First-principles data

monoclinic MoVSe2Te2 (Pm) by DFT-HSE06 => net magnetic moment μ 0.16 μB per atom
orthorhombic perovskite scandium chromite(001) surface, 5.0 Å thick film by DFT-HSE06 (remark: not the ground state) => net magnetic moment μ 0.60 μB per atom
rhombohedral Fe2Co2Al(0001) surface (R-3m), 12.4 Å thick film by TASK => net magnetic moment μ 1.70 μB per atom
tetragonal MnGaAl2(100) surface (I4/mmm), 3.7 Å thick film by DFT-PBEsol => net magnetic moment μ 0.22 μB per atom
cubic MnFeAs(110) surface (F-43m), 5.7 Å thick film by DFT-r2SCAN (remark: doubtful) => net magnetic moment μ 1.77 μB per atom
tetragonal Fe2PtPd(110) surface (P4/mmm), 9.5 Å thick film by HISS (remark: doubtful: the run may have ended in a false, metastable or unconverged electronic or spin state) => net magnetic moment μ 1.87 μB per atom
rhombohedral Ti2PdCu2Zn2(10-11) surface (R-3m), 3.6 Å thick film by PBEsol+SOC => net magnetic moment μ 0.20 μB per atom
Nb4Mo3Cr (P4/mmm), (110) surface, 4.5 Å film by DFT-PBEsol => net magnetic moment μ 0.23 μB per atom
monoclinic Mn2Ti3O8 (C2/m) by DFT-r2SCAN (remark: not the ground state) => net magnetic moment μ 0.77 μB per atom
Ta2Mn3Si (P63/mmc) by DFT-PBEsol => net magnetic moment μ 0.46 μB per atom
MnFeCu4Ga6 (I4/mmm) by DFT-PBEsol => net magnetic moment μ 0.06 μB per atom
tetragonal Ti5Mn4Cu(101) surface (P4/mmm), 11.6 Å thick film by DFT-r2SCAN (remark: doubtful) => net magnetic moment μ 0.41 μB per atom
CaMnSb2 (P4/nmm) by PBEsol+SOC (remark: not the ground state) => net magnetic moment μ 0.78 μB per atom
orthorhombic Fe5Pt4Ni(110) surface (Pmmm), 8.6 Å thick film by DFT-r2SCAN => net magnetic moment μ 1.81 μB per atom
orthorhombic Fe2HfSi2(010) surface (Pbcm), 3.5 Å thick film by vdW-DF-C09 => net magnetic moment μ 0.17 μB per atom
tetragonal CoPtNi2 (P4mm) by DFT-PBEsol => net magnetic moment μ 0.84 μB per atom
orthorhombic Ti6CrMn3Ir2 (Amm2) by DFT-HSE06 => net magnetic moment μ 0.23 μB per atom
WCo2 (Fd-3m) by DFT-PBEsol => net magnetic moment μ 0.14 μB per atom
Hf2MnCo3 (R-3m) by BEEF-vdW => net magnetic moment μ 0.49 μB per atom
YCuP, (11-20)-oriented film, film thickness ~8 Å, plane indexed on the ordered lattice, Co replacing the outermost Cu atoms by DFT-PBEsol => net magnetic moment μ 0.02 μB per atom
Co4Pt5Ni (P4/mmm), (110) surface, 5.7 Å film by DFT-PBEsol => net magnetic moment μ 1.08 μB per atom
L12 FePd3(311) surface, 3.5 Å thick film by PBEsol+SOC => net magnetic moment μ 1.09 μB per atom
tetragonal ScZrRuCo (P4mm) by DFT-HSE06 (remark: doubtful) => net magnetic moment μ 0.10 μB per atom
tetragonal Co3Cu(110) surface (P4/mmm), 8.7 Å thick film by DFT-HSE06 (remark: doubtful: the cells may be in different spin or electronic states, so their differences needn't come from the stated change) => net magnetic moment μ 1.45 μB per atom